DFT results

[r²SCAN on r²SCAN+rVV10 geometries] clean AlN(10-10), F atom (bonded to Al of the surface) of reacted hexafluoroacetylacetone (enol) (split into C5H2F5O2 (on Al and N) and F (on Al)), areal coverage of 1.08 per square nanometer (remark: other products may be lower): Bader charge on F in the ground state = -0.87 e, atoms-in-molecules (AIM) charge on F with the core vacancy present and its charge counted = -0.02 e, adsorbate Bader electron gain in the core-hole state (overstates charge transfer) = 0.11
[r2SCAN meta-GGA] F-43m GaSb with [Zn_Ga] = 1.1×10²¹ cm⁻³ (6.25% of Ga sites), neutral dopants in a periodic supercell, lattice constants fixed at the undoped r2SCAN+rVV10 values, without SOC (remark: not checked against measurements): energy difference between the valence band edge and the Fermi level (Ev − EF) = 0.375 eV, depth of the Fermi level below the CBM = 0.896 eV
[PBE0-D3(BJ)/SMD//B3LYP-D4] N(CH₃)₄⁺-assisted Si–Ge cleavage by aqueous OH⁻ in the SiH(GeH₃)(OH)-GeH₃ model of SiGe, associative reaction path, 1 M etchant as a preformed complex, 3 added explicit waters (remark: this method missed its lab check; ωB97M-V's barriers for Ge and SiGe are far above those from measured etch rates): Gibbs free energy of activation ΔG‡ at 25 °C for the greatest climb from the reactants or any previously reached minimum = 65.0 kJ/mol, decadic logarithm of the Eyring–Polanyi rate per bond in s⁻¹ at 25 °C with the pre-formed etchant complex at 1 mol dm⁻³ = 1.4
[DD-r²SCAN] InGaZnO4 (P2/m), Al on Ga's site next to Li on Zn's site, with its cations ordered, net spin 2 μB at charge +1 and 1 μB at charge 0 (remark: the pair isn't bound at some charges): (+1/0) thermodynamic transition level above the valence band edge = 0.89 eV, (+1/0) thermodynamic transition level below the conduction band edge = 3.20 eV
[r²SCAN+rVV10] one H2 molecule on free-standing monolayer 1H-MoS2 with two neighbouring S vacancies in the upper face (remark: r2SCAN+rVV10 missed its lab check on the few such cases measured; the molecule can also react with the sheet): signed depth of the upper-side physisorption well (negative if bound) = -0.060 eV
[r²SCAN with a full core hole] amorphous In-Ga-Zn oxide (In:Ga:Zn = 4:1:1), O atom (neighbours Ga at 1.95 Å (which has 5 O), In at 2.14 Å (5 O), In at 2.16 Å (6 O), In at 2.20 Å (6 O)), defect-free, quenched sample 5, 1 eV broadening, energy scale calibrated to ZnO's measured peak (remark: such values missed their lab check; a learned potential made the glass): O K-edge onset energy (σ = 0.25 Mb) = 532.19 eV, O K-edge absorption centroid position in the 528–548 eV window = 538.64 eV, position of the 1st of 2 absorption peaks at the O K edge = 534.0 eV, O K-edge absorption peak energy (2nd of 2 peaks) = 539.4 eV
[r²SCAN+rVV10] W(110) with 21.2 F atoms per nm² coadsorbed with a pre-existing (2×1) half monolayer of O in three-fold hollow sites, reaction 1/2 F2(g) → F(surface), A = 1.13 nm² per surface cell (remark: this method missed its lab check; a rebuilt layer, which a real surface needn't reach): cumulative average reaction energy up to this coverage, starting from zero = -3.47 eV, avg. reaction energy, initial coverage 14.1 nm⁻², final coverage as stated = -3.16 eV
[harmonic transition-state theory on optB88-vdW//rev-vdW-DF2] elementary step SiH₃Cl* → SiH₃* + Cl* on RuSi(110) (CsCl structure, Ru/Si termination) precovered with 12.3 F nm⁻², lateral cell area: 0.97 nm² (remark: the same calculation in rev-vdW-DF2 missed its lab check on clean surfaces' barriers; the surface itself rearranges; the layer rearranges into a lower form than its reference; an adsorbed state may be short-lived; it may split as it lands; the layer has a lower arrangement that the search missed; the barrier may be far too high, as the path may not begin at the reactant's lowest pose; counts from the reactant's rearranged layer; the top may be too high, as its layer is in a higher form than the reactant's; may include a further rebuilding of the surface; only an estimate, as no saddle converged): log10 k_fwd (s⁻¹) at 200 °C = -7.0, log10 k_fwd (s⁻¹) at 300 °C = -3.8, log10 k_fwd (s⁻¹) at 400 °C = -1.6
[LC-ωPBE-D3(BJ)/SMD//B3LYP-D4 with no outer waters] aqueous conversion of [Cu(C2H4NO2)3]⁻ (distorted square pyramidal, doublet, ligand bound by 3 amine N and 2 carboxyl O) to [Cu(C2H4NO2)3(H2O)]⁻ (square pyramidal, doublet, ligand bound by 3 amine N and 1 carboxyl O), balanced by liquid water; ligand, in any protonation state: glycinate (remark: not checked against measurements): ΔG⦵ at 25 °C = 23.6 kJ/mol
[GGA-PBEsol] β-Si₃N₄(0001) surface terminated with 6.0 NH₂ and 6.0 NH per nm², band of the antisymmetric deformation of CH3 bonded to N (mixed with the antisymmetric deformation of CH3 bonded to C; scissor of CH2 bonded to C and N; 5 modes per cell) at the reacting site before the step N-Hf(NH2)(NEtMe)2* + NH3 → N-Hf(NH2)2(NEtMe)* + HNEtMe (earlier: Hf(NEtMe)4 binds at N-H and loses NEtMe as HNEtMe, then NH3 replaces the grafted group's NEtMe with NH2, releasing HNEtMe), A_cell = 1.5 nm² (remark: not checked against measurements): out-of-plane IR intensity per cell = 4.5 km/mol
[r²SCAN ΔSCF] a-InGaZnO (In:Ga:Zn = 1:4:1), O atom (neighbours Ga at 1.94 Å (which has 5 O), In at 2.13 Å (5 O), Ga at 2.15 Å (5 O), In at 2.18 Å (6 O); 2.41 Å from the defect) at an O vacancy holding one H (charge +1; as H on metal; the missing O was bonded to 1 In, 2 Ga and 1 Zn; nearest metals Ga at 1.8 Å, Zn at 2.1 Å, Ga at 2.3 Å, In at 2.4 Å and Ga at 3.5 Å) (remark: not checked against measurements; a learned potential made the glass; without the cell's charged background, about 0.2 eV higher per unit of positive charge): O 1s core-level shift (CLS) from the mean O binding energy in the pristine film = 0.30 eV
[HSE06 on r²SCAN+rVV10 geometries] a bilayer of GaSe-type GaInSe2 (Se-Ga-In-Se from the bottom) in AbbA BccB stacking, sites lettered from the bottom, anions in capitals (remark: not checked against measurements): calculated band gap Eg = 1.85 eV
[HSE06 ΔSCF on r²SCAN+rVV10 geometries] Ge(100)-(2×1), with one OH and one H on each dimer, and every OH on the same side of the row, O atom (in C4H10AlO; bonded to C and Al) of the adsorbed product of the step O-H* + AlMe2(OiPr) → O-AlMe(OiPr)* + CH4, coverage 0.78 per nm² (remark: not checked against measurements; the product may have lower forms): O 1s BE shift (ref. O bound to C and Al in DMAI vapor) = -1.73 eV
[r²SCAN+rVV10] Pca2₁ ZrO₂ with 3.12% V on cation sites and 1.56% N on anion sites, σ = 0, Zr₃₁VO₆₃N SQS (one configuration), monodomain, direction 1 = longest axis, direction 3 = +P defined from the fluorite structure (remark: functionals disagree widely): clamped-ion e33 = 0.67 C/m2, internal-strain term of e33 = -2.41 C/m2
[HSE06-D3(BJ)//r²SCAN+rVV10] fluorinated rutile SnO₂(110) surface with F coverage of 9.3 nm⁻², reaction SnH4* → Sn vacancy + SnH4(g) at a top Sn atom (originally bonded to 5 O and 1 F), A = 1.29 nm² per surface cell (remark: not checked against measurements; a state may be metastable; sensitive to the slab's thickness; the last uptake includes an O atom's return to its site): etch product desorption energy = 1.10 eV
[r²SCAN ΔSCF on r²SCAN+rVV10 geometries] β-phase Ga₂O₃ (010) facet with a hydroxyl layer of 5.8 terminally bound and 5.8 bridge-bonded OH per nm², N atom (in NH2; bonded to 2 H, and to Ga of the surface; accepting an H bond from O) of the adsorbed product of the step OH* + NH3 → NH2* + H2O, areal coverage of 0.73 per square nanometer (remark: not checked against measurements; the product may have lower forms): N 1s chemical shift referenced to the nitrogen atom bonded to 3 H in the free NH₃ molecule = -2.39 eV, N 1s XPS shift due to initial-state effects, relative to N with 3 bonded H neighbors in NH₃ vapor = 0.22 eV, final-state contribution to the N 1s core-level shift relative to N bonded to 3 H in gas-phase NH₃ = -2.61 eV